Relaxed structures from a DFT study of these cases:
- a 2-atom Mn cluster on TiN(111), with a full layer of NH in the places of the next N
- a single Mn adatom on TiN(111), with a full layer of NH in the places of the next N
- a 3-atom Mn cluster on TiN(111), with a full layer of NH in the places of the next N
- a 4-atom Mn cluster on TiN(111), with a full layer of NH in the places of the next N
- a 5-atom Mn cluster on TiN(111), with a full layer of NH in the places of the next N
- a 6-atom Mn cluster on TiN(111), with a full layer of NH in the places of the next N

They can include metastable forms and reference structures, such as a clean host or a free molecule. Learned potentials proposed many of the starting structures, and made any amorphous part.

A slab (H12Mn2N48O12Ti48), relaxed in r2SCAN+rVV10 with the first 48 atoms held:
122
Lattice="10.3475 0 0 -5.1737 8.9612 0 0 0 28.9" pbc="T T F"
O 1.725 0 2
O 6.898 0 2
O -0.862 1.494 2
O 4.311 1.494 2
O 1.725 2.987 2
O 6.898 2.987 2
O -0.862 4.481 2
O 4.311 4.481 2
O -3.449 5.974 2
O 1.725 5.974 2
O -0.862 7.468 2
O 4.311 7.468 2
Ti 3.449 0 2.95
Ti 8.623 0 2.95
Ti 0.862 1.494 2.95
Ti 6.036 1.494 2.95
Ti -1.725 2.987 2.95
Ti 3.449 2.987 2.95
Ti 0.862 4.481 2.95
Ti 6.036 4.481 2.95
Ti -1.725 5.974 2.95
Ti 3.449 5.974 2.95
Ti -4.312 7.468 2.95
Ti 0.862 7.468 2.95
N 0 0 4.17
N 5.174 0 4.17
N 2.587 1.494 4.17
N 7.761 1.494 4.17
N 0 2.987 4.17
N 5.174 2.987 4.17
N -2.587 4.481 4.17
N 2.587 4.481 4.17
N 0 5.974 4.17
N 5.174 5.974 4.17
N -2.587 7.468 4.17
N 2.587 7.468 4.17
Ti 1.725 0 5.389
Ti 6.898 0 5.389
Ti -0.862 1.494 5.389
Ti 4.311 1.494 5.389
Ti 1.725 2.987 5.389
Ti 6.898 2.987 5.389
Ti -0.862 4.481 5.389
Ti 4.311 4.481 5.389
Ti -3.449 5.974 5.389
Ti 1.725 5.974 5.389
Ti -0.862 7.468 5.389
Ti 4.311 7.468 5.389
N 3.451 0.001 6.608
N 0.863 1.495 6.612
N 6.035 1.488 6.606
N 3.45 2.987 6.607
N 8.618 2.987 6.613
N 0.863 4.48 6.612
N 6.035 4.486 6.606
N -1.725 5.976 6.61
N 3.451 5.974 6.608
N -4.312 7.474 6.611
N 0.862 7.461 6.611
N 3.448 8.96 6.61
Ti 10.336 0.005 7.839
Ti 2.595 1.492 7.833
Ti 7.755 1.479 7.835
Ti -0.009 2.987 7.842
Ti 5.184 2.987 7.819
Ti -2.593 4.496 7.835
Ti 2.595 4.482 7.833
Ti -0.011 5.969 7.839
Ti 5.174 5.985 7.834
Ti -2.586 7.474 7.833
Ti 2.587 7.461 7.833
Ti 0 8.95 7.834
N 4.322 1.492 9.048
N 1.733 2.987 9.041
N 6.897 2.987 9.031
N 4.322 4.483 9.048
N 1.722 0.011 9.052
N 9.478 1.481 9.054
N -0.869 4.494 9.054
N -3.449 5.991 9.054
N 1.722 5.963 9.052
N -0.868 7.463 9.058
N 4.305 7.473 9.058
N 1.725 8.945 9.054
Ti 6.021 1.492 10.24
Ti 8.607 2.987 10.211
Ti 6.021 4.482 10.239
Ti -4.301 7.466 10.249
Ti 0.873 7.47 10.249
Ti 0.893 1.522 10.266
Ti 3.461 2.987 10.277
Ti 0.893 4.452 10.266
Ti -1.746 6.002 10.287
Ti 3.458 5.979 10.286
Ti 3.428 8.933 10.287
Ti -1.715 8.958 10.286
N 0.007 2.987 11.331
N 2.606 1.498 11.354
N 7.79 1.5 11.442
N 5.197 2.987 11.353
N -2.558 4.475 11.442
N 2.606 4.476 11.354
N 5.185 5.98 11.357
N -2.598 7.485 11.373
N 2.575 7.451 11.373
N 0.011 8.955 11.357
N -0.021 0.058 11.497
N -0.02 5.917 11.498
H 7.196 1.553 12.271
H 7.196 4.42 12.271
H 0.308 6.494 12.274
H -4.867 8.442 12.275
H 5.159 0.032 12.372
H 2.578 1.499 12.368
H 5.113 2.988 12.366
H 2.578 4.477 12.368
H 5.159 5.945 12.372
H -2.565 7.457 12.387
H 2.608 7.481 12.387
Mn -0.779 1.649 12.568
Mn -0.779 4.326 12.568
H -1.013 2.987 13.806

A slab (H12Mn3N48O12Ti48, net moment 3.9 μB), relaxed in r2SCAN+rVV10 with the first 48 atoms held:
123
Lattice="10.3475 0 0 -5.1737 8.9612 0 0 0 28.9" pbc="T T F"
O 1.725 0 2
O 6.898 0 2
O -0.862 1.494 2
O 4.311 1.494 2
O 1.725 2.987 2
O 6.898 2.987 2
O -0.862 4.481 2
O 4.311 4.481 2
O -3.449 5.974 2
O 1.725 5.974 2
O -0.862 7.468 2
O 4.311 7.468 2
Ti 3.449 0 2.95
Ti 8.623 0 2.95
Ti 0.862 1.494 2.95
Ti 6.036 1.494 2.95
Ti -1.725 2.987 2.95
Ti 3.449 2.987 2.95
Ti 0.862 4.481 2.95
Ti 6.036 4.481 2.95
Ti -1.725 5.974 2.95
Ti 3.449 5.974 2.95
Ti -4.312 7.468 2.95
Ti 0.862 7.468 2.95
N 0 0 4.17
N 5.174 0 4.17
N 2.587 1.494 4.17
N 7.761 1.494 4.17
N 0 2.987 4.17
N 5.174 2.987 4.17
N -2.587 4.481 4.17
N 2.587 4.481 4.17
N 0 5.974 4.17
N 5.174 5.974 4.17
N -2.587 7.468 4.17
N 2.587 7.468 4.17
Ti 1.725 0 5.389
Ti 6.898 0 5.389
Ti -0.862 1.494 5.389
Ti 4.311 1.494 5.389
Ti 1.725 2.987 5.389
Ti 6.898 2.987 5.389
Ti -0.862 4.481 5.389
Ti 4.311 4.481 5.389
Ti -3.449 5.974 5.389
Ti 1.725 5.974 5.389
Ti -0.862 7.468 5.389
Ti 4.311 7.468 5.389
N 3.446 0 6.608
N 8.618 0.001 6.608
N 0.863 1.498 6.608
N 6.033 1.491 6.61
N -1.724 2.985 6.615
N 3.452 2.986 6.609
N 0.866 4.481 6.61
N 6.034 4.479 6.614
N -1.723 5.975 6.614
N 3.45 5.976 6.608
N -4.313 7.47 6.609
N 0.862 7.465 6.609
Ti -0.008 0.013 7.826
Ti 2.589 1.495 7.835
Ti 7.746 1.488 7.84
Ti 0.012 2.996 7.84
Ti 5.173 2.973 7.841
Ti 2.598 4.482 7.834
Ti 0.012 5.967 7.841
Ti 5.173 5.986 7.837
Ti -2.597 7.474 7.837
Ti 2.584 7.466 7.835
Ti -0.007 8.952 7.834
Ti -2.587 4.481 7.851
N 1.715 0.005 9.049
N -0.866 1.5 9.041
N 4.317 4.48 9.044
N -3.457 5.988 9.048
N -0.865 7.462 9.044
N 4.311 7.478 9.049
N 4.314 1.484 9.058
N 1.736 2.995 9.056
N 6.889 2.974 9.053
N -0.847 4.482 9.054
N 1.731 5.967 9.057
N 1.712 8.954 9.056
Ti 3.457 0.015 10.244
Ti 0.871 1.48 10.245
Ti -1.719 2.977 10.225
Ti 6.026 4.48 10.23
Ti -1.719 5.983 10.23
Ti 3.433 5.975 10.244
Ti 3.457 8.947 10.245
Ti 6.02 1.46 10.295
Ti 3.434 2.986 10.254
Ti 0.899 4.478 10.295
Ti -4.33 7.5 10.279
Ti 0.871 7.481 10.254
N -2.596 4.497 11.331
N -0.016 0.027 11.367
N 2.586 1.492 11.359
N 7.746 1.524 11.447
N -0.019 3.015 11.447
N 2.621 4.48 11.375
N 5.212 5.981 11.448
N -2.612 7.438 11.448
N 2.589 7.467 11.359
N -0.017 8.931 11.376
N 5.229 2.985 11.5
N -0.026 5.925 11.5
H 8.108 1.054 12.279
H 0.205 2.465 12.279
H 4.568 3.044 12.278
H 4.611 5.934 12.274
H 0.252 6.528 12.278
H -2.271 7.936 12.274
H 5.184 0.044 12.389
H 2.577 1.487 12.375
H 2.544 4.495 12.389
H 2.598 7.473 12.375
H -5.144 8.91 12.38
Mn 6.965 3.106 12.619
Mn -0.999 4.482 12.619
Mn -3.394 5.878 12.611
H -1.939 3.357 13.683

A slab (H12Mn5N48O12Ti48, net moment 4.6 μB), relaxed in r2SCAN+rVV10 with the first 48 atoms held:
125
Lattice="10.3475 0 0 -5.1737 8.9612 0 0 0 28.9" pbc="T T F"
O 1.725 0 2
O 6.898 0 2
O -0.862 1.494 2
O 4.311 1.494 2
O 1.725 2.987 2
O 6.898 2.987 2
O -0.862 4.481 2
O 4.311 4.481 2
O -3.449 5.974 2
O 1.725 5.974 2
O -0.862 7.468 2
O 4.311 7.468 2
Ti 3.449 0 2.95
Ti 8.623 0 2.95
Ti 0.862 1.494 2.95
Ti 6.036 1.494 2.95
Ti -1.725 2.987 2.95
Ti 3.449 2.987 2.95
Ti 0.862 4.481 2.95
Ti 6.036 4.481 2.95
Ti -1.725 5.974 2.95
Ti 3.449 5.974 2.95
Ti -4.312 7.468 2.95
Ti 0.862 7.468 2.95
N 0 0 4.17
N 5.174 0 4.17
N 2.587 1.494 4.17
N 7.761 1.494 4.17
N 0 2.987 4.17
N 5.174 2.987 4.17
N -2.587 4.481 4.17
N 2.587 4.481 4.17
N 0 5.974 4.17
N 5.174 5.974 4.17
N -2.587 7.468 4.17
N 2.587 7.468 4.17
Ti 1.725 0 5.389
Ti 6.898 0 5.389
Ti -0.862 1.494 5.389
Ti 4.311 1.494 5.389
Ti 1.725 2.987 5.389
Ti 6.898 2.987 5.389
Ti -0.862 4.481 5.389
Ti 4.311 4.481 5.389
Ti -3.449 5.974 5.389
Ti 1.725 5.974 5.389
Ti -0.862 7.468 5.389
Ti 4.311 7.468 5.389
N 0.865 1.493 6.615
N 6.035 1.488 6.61
N -1.718 2.985 6.609
N 3.445 2.99 6.614
N 0.869 4.487 6.616
N 6.035 4.481 6.615
N -1.725 5.978 6.614
N 3.453 5.977 6.617
N 0.862 7.468 6.614
N 6.032 7.466 6.616
N -1.734 8.959 6.618
N 3.452 8.957 6.613
Ti 2.593 1.506 7.841
Ti 7.766 1.484 7.826
Ti 0.02 2.998 7.844
Ti 5.159 2.967 7.833
Ti -2.564 4.479 7.828
Ti -0.01 5.977 7.837
Ti 2.588 7.463 7.847
Ti -5.168 8.956 7.846
Ti -0.018 8.95 7.846
Ti 2.599 4.492 7.862
Ti 5.165 5.987 7.852
Ti -2.606 7.464 7.862
N 6.883 0.004 9.042
N -0.858 1.51 9.043
N 6.91 2.967 9.012
N 4.302 4.481 9.037
N -3.448 5.984 9.038
N 4.293 1.47 9.067
N 1.738 2.994 9.053
N -0.835 4.484 9.063
N 1.741 5.981 9.072
N -0.876 7.461 9.051
N 4.307 7.479 9.079
N -3.463 8.948 9.076
Ti 6.074 4.42 10.109
Ti 8.612 0.018 10.237
Ti 0.855 1.499 10.218
Ti -1.716 5.978 10.244
Ti 0.861 7.482 10.217
Ti 6.039 1.496 10.25
Ti -1.723 2.985 10.251
Ti 3.437 2.987 10.252
Ti 0.911 4.49 10.271
Ti 3.466 6.039 10.34
Ti -1.758 8.92 10.275
Ti 5.97 7.473 10.358
N -0.016 0.097 11.364
N 5.203 2.998 11.393
N 7.74 4.468 11.371
N 2.515 7.53 11.364
N 5.152 0.023 11.456
N 2.638 1.492 11.499
N 7.74 1.541 11.455
N -0.012 3.02 11.452
N 2.635 4.485 11.493
N -0.024 5.929 11.492
N -2.621 7.412 11.498
N 4.934 6.437 12.028
H 8.048 1.013 12.274
H 2.026 1.439 12.314
H 0.129 2.466 12.299
Mn 4.505 4.565 12.311
Mn 6.761 5.798 12.337
H 0.323 6.437 12.307
H 0.381 8.579 12.303
H -0.018 0.065 12.381
H 2.112 4.387 12.368
H 2.546 7.508 12.381
H -2.282 7.802 12.38
Mn 4.414 1.613 12.597
Mn -1.007 4.468 12.621
Mn 6.872 3.009 12.746
H 4.532 7.135 12.657
H 5.59 1.922 13.849
H -1.931 3.487 13.76

A slab (H12Mn5N48O12Ti48, net moment 5.7 μB), relaxed in r2SCAN+rVV10 with the first 48 atoms held:
125
Lattice="10.3475 0 0 -5.1737 8.9612 0 0 0 28.9" pbc="T T F"
O 1.725 0 2
O 6.898 0 2
O -0.862 1.494 2
O 4.311 1.494 2
O 1.725 2.987 2
O 6.898 2.987 2
O -0.862 4.481 2
O 4.311 4.481 2
O -3.449 5.974 2
O 1.725 5.974 2
O -0.862 7.468 2
O 4.311 7.468 2
Ti 3.449 0 2.95
Ti 8.623 0 2.95
Ti 0.862 1.494 2.95
Ti 6.036 1.494 2.95
Ti -1.725 2.987 2.95
Ti 3.449 2.987 2.95
Ti 0.862 4.481 2.95
Ti 6.036 4.481 2.95
Ti -1.725 5.974 2.95
Ti 3.449 5.974 2.95
Ti -4.312 7.468 2.95
Ti 0.862 7.468 2.95
N 0 0 4.17
N 5.174 0 4.17
N 2.587 1.494 4.17
N 7.761 1.494 4.17
N 0 2.987 4.17
N 5.174 2.987 4.17
N -2.587 4.481 4.17
N 2.587 4.481 4.17
N 0 5.974 4.17
N 5.174 5.974 4.17
N -2.587 7.468 4.17
N 2.587 7.468 4.17
Ti 1.725 0 5.389
Ti 6.898 0 5.389
Ti -0.862 1.494 5.389
Ti 4.311 1.494 5.389
Ti 1.725 2.987 5.389
Ti 6.898 2.987 5.389
Ti -0.862 4.481 5.389
Ti 4.311 4.481 5.389
Ti -3.449 5.974 5.389
Ti 1.725 5.974 5.389
Ti -0.862 7.468 5.389
Ti 4.311 7.468 5.389
N 3.445 0.001 6.615
N 0.859 1.494 6.615
N 6.035 1.496 6.613
N -1.724 2.987 6.616
N 3.453 2.986 6.618
N 0.862 4.479 6.619
N 6.037 4.48 6.615
N -1.729 5.976 6.616
N 3.453 5.974 6.616
N -4.312 7.467 6.614
N 0.862 7.47 6.616
N 3.448 8.96 6.614
Ti 5.162 0.01 7.839
Ti 2.575 1.499 7.846
Ti 7.757 1.489 7.84
Ti -2.584 4.474 7.845
Ti -0.016 5.985 7.848
Ti 5.185 5.971 7.847
Ti 2.592 7.471 7.839
Ti 5.168 8.955 7.841
Ti -0.006 2.976 7.854
Ti 5.187 2.993 7.859
Ti 2.6 4.476 7.852
Ti -2.592 7.477 7.854
N 6.894 0.001 9.047
N 4.302 1.501 9.049
N 1.726 5.976 9.034
N 1.724 0.001 9.057
N 9.482 1.488 9.065
N 1.723 2.979 9.054
N 6.901 2.992 9.057
N -0.87 4.476 9.053
N 4.33 4.485 9.069
N -3.442 5.969 9.054
N -0.871 7.486 9.057
N 4.313 7.464 9.054
Ti 6.047 1.494 10.214
Ti 0.882 4.501 10.186
Ti 0.868 7.479 10.239
Ti 6.028 7.476 10.223
Ti 3.448 0.023 10.265
Ti 8.632 0.016 10.261
Ti 0.884 1.452 10.262
Ti 3.449 2.975 10.252
Ti 8.573 2.979 10.258
Ti 6.065 4.488 10.276
Ti -1.731 5.973 10.252
Ti 3.457 5.985 10.256
N 7.749 1.479 11.383
N 2.549 4.515 11.394
N 0.014 5.976 11.362
N 5.17 8.944 11.385
N 2.564 1.535 11.487
N 5.166 3.012 11.457
N -2.519 4.477 11.524
N 5.166 5.946 11.502
N 2.556 7.423 11.501
N -2.548 7.48 11.46
N -0.013 8.94 11.459
N -0.007 2.947 11.584
H -0.492 2.192 12.079
H 5.556 0.387 12.309
H 2.908 1.055 12.323
H 5.412 2.531 12.324
H 7.193 4.535 12.325
H 5.353 6.539 12.313
H -3.09 7.5 12.326
H 2.87 7.998 12.286
H 7.705 1.524 12.4
H -5.132 8.947 12.403
Mn 4.198 4.489 12.603
Mn -0.767 4.583 12.635
Mn 1.669 5.932 12.595
Mn -0.782 7.353 12.618
Mn 1.789 3.118 12.689
H 0.734 4.748 13.659
H 3.296 3.488 13.76

A slab (H12Mn6N48O12Ti48, net moment 0.1 μB), relaxed in r2SCAN+rVV10 with the first 48 atoms held:
126
Lattice="10.3475 0 0 -5.1737 8.9612 0 0 0 28.9" pbc="T T F"
O 1.725 0 2
O 6.898 0 2
O -0.862 1.494 2
O 4.311 1.494 2
O 1.725 2.987 2
O 6.898 2.987 2
O -0.862 4.481 2
O 4.311 4.481 2
O -3.449 5.974 2
O 1.725 5.974 2
O -0.862 7.468 2
O 4.311 7.468 2
Ti 3.449 0 2.95
Ti 8.623 0 2.95
Ti 0.862 1.494 2.95
Ti 6.036 1.494 2.95
Ti -1.725 2.987 2.95
Ti 3.449 2.987 2.95
Ti 0.862 4.481 2.95
Ti 6.036 4.481 2.95
Ti -1.725 5.974 2.95
Ti 3.449 5.974 2.95
Ti -4.312 7.468 2.95
Ti 0.862 7.468 2.95
N 0 0 4.17
N 5.174 0 4.17
N 2.587 1.494 4.17
N 7.761 1.494 4.17
N 0 2.987 4.17
N 5.174 2.987 4.17
N -2.587 4.481 4.17
N 2.587 4.481 4.17
N 0 5.974 4.17
N 5.174 5.974 4.17
N -2.587 7.468 4.17
N 2.587 7.468 4.17
Ti 1.725 0 5.389
Ti 6.898 0 5.389
Ti -0.862 1.494 5.389
Ti 4.311 1.494 5.389
Ti 1.725 2.987 5.389
Ti 6.898 2.987 5.389
Ti -0.862 4.481 5.389
Ti 4.311 4.481 5.389
Ti -3.449 5.974 5.389
Ti 1.725 5.974 5.389
Ti -0.862 7.468 5.389
Ti 4.311 7.468 5.389
N 3.445 0.003 6.615
N 0.861 1.491 6.619
N 6.037 1.494 6.614
N 3.449 2.988 6.615
N 8.622 2.986 6.621
N 0.865 4.479 6.62
N 6.038 4.484 6.62
N -1.723 5.977 6.619
N 3.453 5.973 6.617
N -4.313 7.47 6.617
N 0.862 7.466 6.617
N 3.447 8.96 6.617
Ti 5.164 0.002 7.836
Ti 5.18 2.984 7.836
Ti -2.598 7.477 7.841
Ti 2.584 7.454 7.848
Ti 2.587 1.502 7.855
Ti 7.751 1.478 7.855
Ti 0.005 2.972 7.853
Ti -2.591 4.487 7.859
Ti 2.601 4.486 7.859
Ti 0.013 5.982 7.855
Ti 5.184 5.986 7.858
Ti 5.161 8.958 7.853
N 4.312 1.49 9.042
N -0.852 4.48 9.044
N 1.714 0.009 9.055
N 9.483 1.484 9.061
N 1.727 2.996 9.066
N 6.891 2.989 9.053
N 4.32 4.477 9.051
N 1.73 5.973 9.075
N 6.884 5.986 9.068
N -0.861 7.466 9.053
N 4.316 7.468 9.054
N 1.728 8.953 9.051
Ti 6.002 1.481 10.232
Ti -1.708 3.018 10.215
Ti 3.467 2.955 10.224
Ti 0.844 4.462 10.221
Ti -1.746 5.964 10.226
Ti 3.464 5.996 10.221
Ti 3.468 8.942 10.237
Ti -1.711 8.955 10.219
Ti 0.87 1.493 10.281
Ti 6.011 4.477 10.274
Ti -4.315 7.497 10.267
Ti 0.885 7.515 10.258
N -0.015 3.039 11.433
N -2.568 4.461 11.4
N -0.02 8.954 11.387
N 10.306 0.064 11.532
N 7.736 1.441 11.493
N 2.576 1.542 11.477
N 5.224 2.96 11.511
N 2.644 4.46 11.514
N -0.041 5.995 11.536
N 5.204 5.998 11.506
N 2.566 7.4 11.513
N -2.599 7.457 11.464
H 3.454 4.453 12.143
H -0.414 6.786 12.071
H 7.308 0.815 12.183
H 2.865 1.062 12.331
H 4.649 2.776 12.338
H -2.304 7.906 12.335
H 2.986 7.859 12.325
H -4.855 8.512 12.341
H 5.168 0.067 12.404
H 4.643 6.11 12.356
Mn -0.796 1.676 12.649
Mn 6.991 3.106 12.625
Mn -3.389 5.88 12.613
Mn 1.612 3.042 12.695
Mn 1.664 5.872 12.726
Mn -0.907 4.514 12.81
H 8.448 2.712 13.7
H -2.109 5.626 13.78

A slab (H12Mn6N48O12Ti48, net moment 0.4 μB), relaxed in r2SCAN+rVV10 with the first 48 atoms held:
126
Lattice="10.3475 0 0 -5.1737 8.9612 0 0 0 28.9" pbc="T T F"
O 1.725 0 2
O 6.898 0 2
O -0.862 1.494 2
O 4.311 1.494 2
O 1.725 2.987 2
O 6.898 2.987 2
O -0.862 4.481 2
O 4.311 4.481 2
O -3.449 5.974 2
O 1.725 5.974 2
O -0.862 7.468 2
O 4.311 7.468 2
Ti 3.449 0 2.95
Ti 8.623 0 2.95
Ti 0.862 1.494 2.95
Ti 6.036 1.494 2.95
Ti -1.725 2.987 2.95
Ti 3.449 2.987 2.95
Ti 0.862 4.481 2.95
Ti 6.036 4.481 2.95
Ti -1.725 5.974 2.95
Ti 3.449 5.974 2.95
Ti -4.312 7.468 2.95
Ti 0.862 7.468 2.95
N 0 0 4.17
N 5.174 0 4.17
N 2.587 1.494 4.17
N 7.761 1.494 4.17
N 0 2.987 4.17
N 5.174 2.987 4.17
N -2.587 4.481 4.17
N 2.587 4.481 4.17
N 0 5.974 4.17
N 5.174 5.974 4.17
N -2.587 7.468 4.17
N 2.587 7.468 4.17
Ti 1.725 0 5.389
Ti 6.898 0 5.389
Ti -0.862 1.494 5.389
Ti 4.311 1.494 5.389
Ti 1.725 2.987 5.389
Ti 6.898 2.987 5.389
Ti -0.862 4.481 5.389
Ti 4.311 4.481 5.389
Ti -3.449 5.974 5.389
Ti 1.725 5.974 5.389
Ti -0.862 7.468 5.389
Ti 4.311 7.468 5.389
N 3.452 -0.001 6.615
N 8.622 0.003 6.618
N 0.863 1.49 6.618
N 6.037 1.494 6.619
N 3.454 2.985 6.615
N 8.619 2.985 6.616
N 0.862 4.48 6.617
N 6.034 4.479 6.615
N -1.727 5.975 6.616
N 3.451 5.976 6.617
N -4.312 7.468 6.616
N 0.862 7.473 6.616
Ti 2.591 1.488 7.842
Ti -0.013 2.971 7.846
Ti 2.606 4.474 7.847
Ti 7.754 4.478 7.843
Ti -0.007 5.993 7.845
Ti 5.181 5.97 7.849
Ti -2.586 7.478 7.844
Ti 2.587 7.473 7.846
Ti 5.165 8.956 7.849
Ti 5.171 0.01 7.854
Ti 7.758 1.488 7.857
Ti 5.181 2.987 7.854
N 1.732 2.978 9.032
N -0.875 4.479 9.031
N 1.731 5.984 9.031
N 1.725 0.005 9.051
N 6.902 0 9.065
N 4.312 1.494 9.062
N 9.474 1.48 9.069
N 6.899 2.988 9.063
N 4.325 4.477 9.068
N -3.445 5.972 9.05
N -0.867 7.483 9.064
N 4.303 7.464 9.057
Ti 0.874 1.494 10.246
Ti 6.04 1.494 10.223
Ti 0.861 4.489 10.177
Ti -1.74 5.975 10.24
Ti 3.449 5.983 10.249
Ti -4.311 7.471 10.197
Ti 3.438 0.017 10.269
Ti 3.459 2.973 10.261
Ti 8.613 2.998 10.266
Ti 6.053 4.482 10.269
Ti 0.87 7.477 10.262
Ti 3.44 8.941 10.279
N -0.011 3.042 11.403
N 2.539 4.434 11.412
N 0.052 5.963 11.387
N -0.001 0.02 11.465
N 2.558 1.529 11.474
N 7.809 1.487 11.518
N 5.167 3.024 11.5
N -2.541 4.496 11.474
N 5.16 5.961 11.462
N 2.566 7.412 11.488
N -2.572 7.466 11.457
N -0.026 8.937 11.509
H 2.817 1.038 12.333
H 7.232 4.521 12.322
H 5.324 6.454 12.343
H -3.067 7.351 12.344
H 2.873 7.884 12.342
H -4.831 8.598 12.348
H 5.464 0.424 12.373
H 7.267 1.53 12.384
H 5.395 2.542 12.373
Mn -0.736 1.643 12.599
Mn 1.647 3.055 12.584
Mn 4.166 4.504 12.629
Mn -0.796 4.553 12.618
Mn 1.68 5.872 12.607
Mn -0.796 7.338 12.614
H 3.113 5.468 13.727
H -1.196 5.979 13.723
H 0.57 2.033 13.777
